Relaxed structures from a DFT study of these cases:
- the reaction OH(surface) + HF(g) → F(surface) + H2O(g) on a rearranged form of amorphous Ta2O5 with OH, after replacing 0.8 OH per nm² by F
- the reaction OH(surface) + 1/2 F2(g) → F(surface) + 1/2 O2(g) + 1/2 H2(g) on a rearranged form of amorphous Ta2O5 with OH, after replacing 0.8 OH per nm² by F
- the reaction OH(surface) + HF(g) → F(surface) + H2O(g) on a rearranged form of amorphous Ta2O5 with OH, after replacing 1.6 OH per nm² by F
- the reaction OH(surface) + 1/2 F2(g) → F(surface) + 1/2 O2(g) + 1/2 H2(g) on a rearranged form of amorphous Ta2O5 with OH, after replacing 1.6 OH per nm² by F
- the reaction OH(surface) + HF(g) → F(surface) + H2O(g) on a rearranged form of amorphous Ta2O5 with OH, after replacing 2.4 OH per nm² by F
- the reaction OH(surface) + 1/2 F2(g) → F(surface) + 1/2 O2(g) + 1/2 H2(g) on a rearranged form of amorphous Ta2O5 with OH, after replacing 2.4 OH per nm² by F
- the reaction OH(surface) + HF(g) → F(surface) + H2O(g) on a rearranged form of amorphous Ta2O5 with OH, after replacing 3.1 OH per nm² by F
- the reaction OH(surface) + 1/2 F2(g) → F(surface) + 1/2 O2(g) + 1/2 H2(g) on a rearranged form of amorphous Ta2O5 with OH, after replacing 3.1 OH per nm² by F

They can include metastable forms and reference structures, such as a clean host or a free molecule. Learned potentials proposed many of the starting structures, and made any amorphous part.

The surface at one coverage (FH11O65Ta24), relaxed in r2SCAN+rVV10 with the first 49 atoms held:
101
Lattice="11.1278 0 0 -0.443 11.4116 0 0 0 32" pbc="T T F"
H 3.724 9.519 2
H 2.882 7.387 2.176
O 2.842 9.295 2.318
O 2.924 6.495 2.567
H 0.595 9.244 2.573
H 1.854 0.684 3.546
O 0.745 9.534 3.479
H 6.773 5.905 3.679
O 9.882 7.999 3.74
O 7.698 6.181 3.752
O 4.599 10.291 3.785
O 2.536 0.328 4.125
O 4.84 5.154 4.054
Ta 2.679 9.712 4.248
Ta 3.183 6.081 4.387
O 7.596 0.341 4.471
O 9.711 10.951 4.577
H 5.228 4.593 4.747
O 1.61 5.16 4.701
O 10.525 2.332 4.774
O 10.202 5.142 4.752
Ta 9.133 6.652 4.841
O 3.209 7.957 4.753
Ta 5.841 0.005 5.033
O 1.934 2.64 4.963
Ta 10.502 9.309 5.037
O 4.866 1.625 5.154
Ta 9.224 1.087 5.33
Ta 0.371 3.85 5.551
O 7.918 2.576 5.663
O 1.227 9.525 5.707
Ta 3.028 1.444 5.814
O 8.508 8.423 5.819
O 3.427 10.754 5.916
O -0.254 7.551 6.128
O 3.652 5.793 6.381
O 8.093 5.995 6.474
O 5.946 4.169 6.618
O 5.814 10.594 6.649
Ta 7.89 4.029 6.814
O 9.86 3.814 6.904
O 9.649 0.663 7.041
O 5.704 8.032 6.97
O 10.435 9.963 7.014
O 1.763 1.004 7.234
O 3.557 2.826 7.165
O 1.224 3.877 7.188
Ta 7.494 7.897 7.373
O 2.809 8.551 7.393
Ta 4.338 4.613 7.549
Ta 0.812 8.472 7.525
Ta 4.38 9.513 7.612
Ta 0.213 0.015 8.226
O 1.261 6.714 8.303
O -0.053 2.036 8.537
O 7.726 9.39 8.479
O 3.762 11.179 8.522
O 8.003 3.548 8.596
Ta 1.95 2.704 8.717
O 1.02 10.018 8.691
O 10.306 8.082 8.77
O 5.402 5.525 8.855
Ta 10.048 3.593 8.994
O 2.957 4.58 8.986
O 10.02 5.437 8.966
O 7.75 6.824 8.982
O 4.822 8.977 9.349
O 3.532 2.243 9.691
O 9.697 11.097 9.702
O 1.568 0.868 9.767
O 0.812 3.918 9.841
Ta 1.725 5.886 9.877
Ta 3.402 0.305 10.082
Ta 9.683 6.978 10.106
Ta 8.201 10.132 10.19
O 6.685 11.259 10.223
Ta 6.532 5.936 10.307
O 3.003 7.148 10.284
O 9.407 3.116 10.727
O 0.207 6.59 10.931
O 8.697 8.451 10.958
O 2.827 9.992 10.957
O 8.352 5.621 11.112
O 5.683 7.224 11.223
Ta 4.089 8.565 11.168
O 6.232 4.292 11.253
O 4.712 0.752 11.468
Ta 7.942 3.626 11.82
H 3.224 4.485 11.834
O 2.506 5.129 11.898
Ta 6.391 0.129 12.024
O 7.288 1.931 12.083
O 5.265 9.735 12.12
O 7.942 10.645 12.187
H 2.87 5.928 12.358
O 3.386 7.638 12.769
H 8.17 10.016 12.878
O 8.432 4.086 13.58
H 3.679 7.905 13.644
F 6.43 0.22 13.917
H 8.374 3.499 14.338

The surface at one coverage (F2H10O64Ta24), relaxed in r2SCAN+rVV10 with the first 49 atoms held:
100
Lattice="11.1278 0 0 -0.443 11.4116 0 0 0 32" pbc="T T F"
H 3.724 9.519 2
H 2.882 7.387 2.176
O 2.842 9.295 2.318
O 2.924 6.495 2.567
H 0.595 9.244 2.573
H 1.854 0.684 3.546
O 0.745 9.534 3.479
H 6.773 5.905 3.679
O 9.882 7.999 3.74
O 7.698 6.181 3.752
O 4.599 10.291 3.785
O 2.536 0.328 4.125
O 4.84 5.154 4.054
Ta 2.679 9.712 4.248
Ta 3.183 6.081 4.387
O 7.596 0.341 4.471
O 9.711 10.951 4.577
H 5.228 4.593 4.747
O 1.61 5.16 4.701
O 10.525 2.332 4.774
O 10.202 5.142 4.752
Ta 9.133 6.652 4.841
O 3.209 7.957 4.753
Ta 5.841 0.005 5.033
O 1.934 2.64 4.963
Ta 10.502 9.309 5.037
O 4.866 1.625 5.154
Ta 9.224 1.087 5.33
Ta 0.371 3.85 5.551
O 7.918 2.576 5.663
O 1.227 9.525 5.707
Ta 3.028 1.444 5.814
O 8.508 8.423 5.819
O 3.427 10.754 5.916
O -0.254 7.551 6.128
O 3.652 5.793 6.381
O 8.093 5.995 6.474
O 5.946 4.169 6.618
O 5.814 10.594 6.649
Ta 7.89 4.029 6.814
O 9.86 3.814 6.904
O 9.649 0.663 7.041
O 5.704 8.032 6.97
O 10.435 9.963 7.014
O 1.763 1.004 7.234
O 3.557 2.826 7.165
O 1.224 3.877 7.188
Ta 7.494 7.897 7.373
O 2.809 8.551 7.393
Ta 0.806 8.476 7.526
Ta 4.339 4.615 7.551
Ta 4.379 9.506 7.608
Ta 0.211 0.018 8.226
O 1.26 6.733 8.322
O -0.047 2.039 8.537
O 7.715 9.393 8.476
O 3.764 11.149 8.534
O 8.01 3.542 8.595
Ta 1.958 2.701 8.719
O 1.017 10.019 8.695
O 10.285 8.085 8.752
O 5.394 5.537 8.853
Ta 10.051 3.597 8.989
O 2.951 4.569 8.983
O 10.021 5.438 8.962
O 7.731 6.823 8.985
O 4.813 8.94 9.353
O 3.552 2.211 9.65
O 9.695 11.101 9.698
O 1.564 0.867 9.78
O 0.817 3.914 9.861
Ta 1.727 5.878 9.88
Ta 3.395 0.293 10.086
Ta 9.664 6.987 10.096
Ta 8.194 10.144 10.185
O 6.69 11.285 10.21
Ta 6.518 5.925 10.319
O 3.044 7.071 10.314
O 9.421 3.119 10.729
O 0.185 6.61 10.917
O 8.684 8.46 10.952
O 2.834 9.96 10.951
O 8.347 5.625 11.111
O 6.249 4.261 11.215
Ta 4.114 8.559 11.163
O 5.659 7.181 11.28
O 4.699 0.738 11.471
Ta 7.951 3.623 11.814
Ta 6.391 0.138 12.017
O 2.34 5.216 11.978
O 7.298 1.929 12.087
O 5.305 9.73 12.072
O 7.945 10.658 12.18
H 2.696 6.009 12.43
H 1.657 4.838 12.543
F 3.369 7.75 12.758
H 8.156 10.017 12.865
O 8.453 4.091 13.571
F 6.42 0.211 13.906
H 8.307 3.545 14.348

The surface at one coverage (F2H10O64Ta24), relaxed in r2SCAN+rVV10 with the first 49 atoms held:
100
Lattice="11.1278 0 0 -0.443 11.4116 0 0 0 32" pbc="T T F"
H 3.724 9.519 2
H 2.882 7.387 2.176
O 2.842 9.295 2.318
O 2.924 6.495 2.567
H 0.595 9.244 2.573
H 1.854 0.684 3.546
O 0.745 9.534 3.479
H 6.773 5.905 3.679
O 9.882 7.999 3.74
O 7.698 6.181 3.752
O 4.599 10.291 3.785
O 2.536 0.328 4.125
O 4.84 5.154 4.054
Ta 2.679 9.712 4.248
Ta 3.183 6.081 4.387
O 7.596 0.341 4.471
O 9.711 10.951 4.577
H 5.228 4.593 4.747
O 1.61 5.16 4.701
O 10.525 2.332 4.774
O 10.202 5.142 4.752
Ta 9.133 6.652 4.841
O 3.209 7.957 4.753
Ta 5.841 0.005 5.033
O 1.934 2.64 4.963
Ta 10.502 9.309 5.037
O 4.866 1.625 5.154
Ta 9.224 1.087 5.33
Ta 0.371 3.85 5.551
O 7.918 2.576 5.663
O 1.227 9.525 5.707
Ta 3.028 1.444 5.814
O 8.508 8.423 5.819
O 3.427 10.754 5.916
O -0.254 7.551 6.128
O 3.652 5.793 6.381
O 8.093 5.995 6.474
O 5.946 4.169 6.618
O 5.814 10.594 6.649
Ta 7.89 4.029 6.814
O 9.86 3.814 6.904
O 9.649 0.663 7.041
O 5.704 8.032 6.97
O 10.435 9.963 7.014
O 1.763 1.004 7.234
O 3.557 2.826 7.165
O 1.224 3.877 7.188
Ta 7.494 7.897 7.373
O 2.809 8.551 7.393
Ta 4.412 4.672 7.613
Ta 0.793 8.476 7.556
Ta 4.366 9.506 7.625
Ta 0.137 0.043 8.129
O 1.475 6.764 8.44
O 7.724 9.43 8.427
Ta 2.006 2.765 8.63
O 7.955 3.573 8.595
O 0.086 2.015 8.682
O 10.45 8.044 8.719
O 1.114 10.192 8.679
O 5.497 5.589 8.842
O 3.775 10.875 8.758
H 5.27 1.438 8.892
O 7.841 6.849 8.991
Ta 10.03 3.557 9.094
O 3.047 4.407 9.076
O 5.64 2.288 9.176
O 10.092 5.388 9.152
O 4.861 8.58 9.337
O 7.857 0.668 9.489
O 9.876 11.073 9.632
O 2.606 1.426 9.732
O 0.843 3.903 9.931
Ta 1.567 5.781 9.963
Ta 8.096 10.351 10.089
Ta 9.653 7.112 10.213
Ta 2.473 10.933 10.295
Ta 7.172 2.21 10.375
Ta 6.758 5.745 10.39
O 9.128 2.868 10.56
O 2.591 9.069 10.661
O 8.96 8.736 10.843
O 3.025 6.433 10.94
O 6.575 4.005 10.972
O 0.243 6.673 10.998
Ta 4.176 8.022 10.972
O 6.537 10.149 11.094
O 8.446 6.007 11.247
F 0.892 11.145 11.334
O 5.686 6.803 11.418
O 4.199 -0.001 11.519
O 6.555 1.25 11.825
O 8.82 11.253 11.949
H 9.777 11.214 12.073
O 4.604 9.103 12.451
Ta 5.4 10.902 12.51
H 8.306 10.987 12.771
O 7.005 10.631 13.645
F 5.065 0.064 14.132
H 6.959 10.882 14.572

The surface at one coverage (F3H9O63Ta24), relaxed in r2SCAN+rVV10 with the first 49 atoms held:
99
Lattice="11.1278 0 0 -0.443 11.4116 0 0 0 32" pbc="T T F"
H 3.724 9.519 2
H 2.882 7.387 2.176
O 2.842 9.295 2.318
O 2.924 6.495 2.567
H 0.595 9.244 2.573
H 1.854 0.684 3.546
O 0.745 9.534 3.479
H 6.773 5.905 3.679
O 9.882 7.999 3.74
O 7.698 6.181 3.752
O 4.599 10.291 3.785
O 2.536 0.328 4.125
O 4.84 5.154 4.054
Ta 2.679 9.712 4.248
Ta 3.183 6.081 4.387
O 7.596 0.341 4.471
O 9.711 10.951 4.577
H 5.228 4.593 4.747
O 1.61 5.16 4.701
O 10.525 2.332 4.774
O 10.202 5.142 4.752
Ta 9.133 6.652 4.841
O 3.209 7.957 4.753
Ta 5.841 0.005 5.033
O 1.934 2.64 4.963
Ta 10.502 9.309 5.037
O 4.866 1.625 5.154
Ta 9.224 1.087 5.33
Ta 0.371 3.85 5.551
O 7.918 2.576 5.663
O 1.227 9.525 5.707
Ta 3.028 1.444 5.814
O 8.508 8.423 5.819
O 3.427 10.754 5.916
O -0.254 7.551 6.128
O 3.652 5.793 6.381
O 8.093 5.995 6.474
O 5.946 4.169 6.618
O 5.814 10.594 6.649
Ta 7.89 4.029 6.814
O 9.86 3.814 6.904
O 9.649 0.663 7.041
O 5.704 8.032 6.97
O 10.435 9.963 7.014
O 1.763 1.004 7.234
O 3.557 2.826 7.165
O 1.224 3.877 7.188
Ta 7.494 7.897 7.373
O 2.809 8.551 7.393
Ta 0.791 8.467 7.549
Ta 4.373 4.66 7.594
Ta 4.377 9.476 7.64
Ta 0.105 0.041 8.147
O 1.457 6.783 8.417
O 7.652 9.454 8.447
Ta 2.044 2.715 8.646
O 0.1 2.009 8.66
O 8.046 3.9 8.656
O 10.399 8.073 8.712
O 1.091 10.18 8.698
O 5.554 5.448 8.819
O 3.79 10.787 8.828
Ta 10.114 3.612 9.044
O 7.856 6.828 8.984
O 3.063 4.371 9.054
O 10.365 5.456 9.203
O 4.848 8.441 9.3
O 9.76 11.074 9.589
O 2.661 1.37 9.731
O 7.703 0.827 9.801
O 0.896 3.844 9.946
Ta 1.35 5.787 9.948
Ta 7.948 10.438 10.117
Ta 9.588 7.225 10.223
Ta 6.87 5.425 10.291
Ta 2.428 10.796 10.278
O 9.407 2.87 10.554
O 2.64 8.962 10.596
O 6.74 3.627 10.948
O 2.893 6.325 10.914
Ta 4.184 7.766 10.901
O 8.88 8.813 10.891
O 0.189 6.837 11.035
O 6.403 10.063 11.114
O 8.493 5.889 11.158
O 5.703 6.482 11.244
F 0.821 11.075 11.247
Ta 7.735 2.015 11.346
O 3.611 11.209 11.69
O 8.971 0.136 11.876
H 9.926 0.272 11.941
O 6.362 1.024 12.204
O 4.573 8.784 12.417
Ta 5.21 10.663 12.546
F 8.481 2.508 13.003
H 7.835 10.762 13.112
O 7.103 10.316 13.638
F 4.717 10.864 14.35
H 7.101 10.672 14.534

The surface at one coverage (F3H9O63Ta24), relaxed in r2SCAN+rVV10 with the first 49 atoms held:
99
Lattice="11.1278 0 0 -0.443 11.4116 0 0 0 32" pbc="T T F"
H 3.724 9.519 2
H 2.882 7.387 2.176
O 2.842 9.295 2.318
O 2.924 6.495 2.567
H 0.595 9.244 2.573
H 1.854 0.684 3.546
O 0.745 9.534 3.479
H 6.773 5.905 3.679
O 9.882 7.999 3.74
O 7.698 6.181 3.752
O 4.599 10.291 3.785
O 2.536 0.328 4.125
O 4.84 5.154 4.054
Ta 2.679 9.712 4.248
Ta 3.183 6.081 4.387
O 7.596 0.341 4.471
O 9.711 10.951 4.577
H 5.228 4.593 4.747
O 1.61 5.16 4.701
O 10.525 2.332 4.774
O 10.202 5.142 4.752
Ta 9.133 6.652 4.841
O 3.209 7.957 4.753
Ta 5.841 0.005 5.033
O 1.934 2.64 4.963
Ta 10.502 9.309 5.037
O 4.866 1.625 5.154
Ta 9.224 1.087 5.33
Ta 0.371 3.85 5.551
O 7.918 2.576 5.663
O 1.227 9.525 5.707
Ta 3.028 1.444 5.814
O 8.508 8.423 5.819
O 3.427 10.754 5.916
O -0.254 7.551 6.128
O 3.652 5.793 6.381
O 8.093 5.995 6.474
O 5.946 4.169 6.618
O 5.814 10.594 6.649
Ta 7.89 4.029 6.814
O 9.86 3.814 6.904
O 9.649 0.663 7.041
O 5.704 8.032 6.97
O 10.435 9.963 7.014
O 1.763 1.004 7.234
O 3.557 2.826 7.165
O 1.224 3.877 7.188
Ta 7.494 7.897 7.373
O 2.809 8.551 7.393
Ta 4.413 4.673 7.613
Ta 0.793 8.477 7.555
Ta 4.366 9.504 7.621
Ta 0.132 0.045 8.133
O 1.476 6.765 8.441
O 7.718 9.436 8.42
Ta 2.006 2.767 8.63
O 7.955 3.567 8.594
O 0.085 2.017 8.685
O 10.451 8.046 8.72
O 1.116 10.194 8.683
O 3.771 10.879 8.744
O 5.499 5.59 8.842
H 5.299 1.423 8.904
O 7.839 6.855 8.992
Ta 10.03 3.563 9.092
O 3.05 4.41 9.078
O 10.079 5.393 9.149
O 5.643 2.276 9.212
O 4.857 8.584 9.337
O 7.871 0.681 9.495
O 9.873 11.073 9.633
O 2.608 1.433 9.735
O 0.843 3.912 9.925
Ta 1.578 5.786 9.965
Ta 8.08 10.346 10.085
Ta 9.655 7.114 10.215
Ta 2.475 10.935 10.28
Ta 7.187 2.213 10.395
Ta 6.759 5.748 10.393
O 9.134 2.88 10.565
O 2.597 9.081 10.679
O 8.959 8.741 10.842
O 3.035 6.447 10.938
O 6.577 4.008 10.974
O 0.246 6.671 10.994
Ta 4.186 8.035 10.98
O 6.521 10.157 11.07
O 8.446 6.012 11.247
F 0.906 11.158 11.334
O 5.691 6.812 11.42
O 4.239 0.002 11.476
O 6.595 1.248 11.86
O 8.838 11.262 11.952
H 9.801 11.233 12.05
O 4.619 9.119 12.463
Ta 5.386 10.923 12.523
H 8.382 10.993 12.778
F 6.954 10.623 13.625
F 5.023 0.101 14.105

The surface at one coverage (F4H8O62Ta24), relaxed in r2SCAN+rVV10 with the first 49 atoms held:
98
Lattice="11.1278 0 0 -0.443 11.4116 0 0 0 32" pbc="T T F"
H 3.724 9.519 2
H 2.882 7.387 2.176
O 2.842 9.295 2.318
O 2.924 6.495 2.567
H 0.595 9.244 2.573
H 1.854 0.684 3.546
O 0.745 9.534 3.479
H 6.773 5.905 3.679
O 9.882 7.999 3.74
O 7.698 6.181 3.752
O 4.599 10.291 3.785
O 2.536 0.328 4.125
O 4.84 5.154 4.054
Ta 2.679 9.712 4.248
Ta 3.183 6.081 4.387
O 7.596 0.341 4.471
O 9.711 10.951 4.577
H 5.228 4.593 4.747
O 1.61 5.16 4.701
O 10.525 2.332 4.774
O 10.202 5.142 4.752
Ta 9.133 6.652 4.841
O 3.209 7.957 4.753
Ta 5.841 0.005 5.033
O 1.934 2.64 4.963
Ta 10.502 9.309 5.037
O 4.866 1.625 5.154
Ta 9.224 1.087 5.33
Ta 0.371 3.85 5.551
O 7.918 2.576 5.663
O 1.227 9.525 5.707
Ta 3.028 1.444 5.814
O 8.508 8.423 5.819
O 3.427 10.754 5.916
O -0.254 7.551 6.128
O 3.652 5.793 6.381
O 8.093 5.995 6.474
O 5.946 4.169 6.618
O 5.814 10.594 6.649
Ta 7.89 4.029 6.814
O 9.86 3.814 6.904
O 9.649 0.663 7.041
O 5.704 8.032 6.97
O 10.435 9.963 7.014
O 1.763 1.004 7.234
O 3.557 2.826 7.165
O 1.224 3.877 7.188
Ta 7.494 7.897 7.373
O 2.809 8.551 7.393
Ta 4.409 4.677 7.608
Ta 0.796 8.481 7.556
Ta 4.364 9.511 7.62
Ta 0.135 0.042 8.133
O 1.477 6.762 8.442
O 7.718 9.439 8.416
Ta 2.009 2.761 8.628
O 7.953 3.539 8.589
O 0.087 2.017 8.683
O 10.449 8.041 8.716
O 1.109 10.186 8.686
O 5.499 5.577 8.845
O 3.735 10.841 8.755
O 7.833 6.856 8.995
Ta 10.032 3.562 9.089
O 3.057 4.401 9.081
O 10.052 5.387 9.143
F 5.706 2.283 9.224
O 4.857 8.574 9.341
O 7.882 0.692 9.478
O 9.874 11.076 9.632
O 2.599 1.437 9.747
O 0.837 3.918 9.915
Ta 1.589 5.788 9.966
Ta 8.081 10.351 10.077
Ta 9.649 7.117 10.21
Ta 2.484 10.944 10.292
Ta 7.222 2.217 10.391
Ta 6.756 5.751 10.402
O 9.134 2.878 10.577
O 2.604 9.089 10.708
O 8.954 8.744 10.836
O 3.042 6.45 10.939
O 6.581 4.01 10.976
O 0.242 6.661 10.982
Ta 4.191 8.042 10.986
O 6.522 10.177 11.059
O 8.444 6.018 11.251
F 0.897 11.15 11.329
O 5.687 6.808 11.434
O 4.241 0.02 11.492
O 6.611 1.268 11.85
O 8.848 11.268 11.942
H 9.811 11.233 12.032
O 4.64 9.132 12.468
Ta 5.393 10.932 12.523
H 8.395 11.001 12.771
F 6.969 10.642 13.614
F 5.045 0.114 14.109
